HSE06 predicts that Se on O's site in HfO2 in P42/nmc (remark: this charge state isn't settled) has a nearest-neighbour distance d_NN of Se (neighbour: Hf), charge -2 of 2.51 angstrom, a Se dopant offset from the lattice site at q = -2 of 0.36 angstrom, a nearest-neighbour distance d_NN of Se (neighbour: Hf), charge -3 of 2.52 angstrom and a Se dopant offset from the lattice site at q = -3 of 0.35 angstrom.